Calculated properties

orthorhombic NbMnAs₂ (space group Pnma)
functional: HSE06
computed energy band gap: 0.00 eV

rhombohedral CeAg₂TeO₆ (space group R-3)
functional: r2SCAN
computed energy band gap: 1.34 eV

triclinic KCoMnCl₆ (space group P1)
functional: r2SCAN+U+rVV10
computed energy band gap: 0.73 eV

trigonal WMo₃Te₄Se₄ (space group P3m1)
functional: HSE06
computed energy band gap: 0.63 eV

tetragonal Yb₂SnGe₂ (space group P4/mbm)
functional: HSE06
computed energy band gap: 0.00 eV

triclinic K₄ZnSi₂O₇ (space group P-1)
functional: HSE06
computed energy band gap: 4.50 eV

Ti2Nb2VB6 (space group Cmmm)
functional: r2SCAN
computed energy band gap: 0.00 eV

PbEuCu2F8 (space group I422)
functional: HSE06
computed energy band gap: 0.00 eV